Computed values

## Zr2S2SeTe (No. 6)
PBE+D3(BJ) results
formation enthalpy: -1.39 eV/atom